Calculated properties

1. CaMgGa2 (space group Fm-3m): PET-OMAD-S (machine-learned potential) atomic volume 20.4 Å³ per atom
2. FeHgO (space group C2/m): PBEsol+DMFT largest persistent d-electron local moment in the paramagnet 3.479 Bohr magnetons, max. d-shell μ_inst 3.581 Bohr magnetons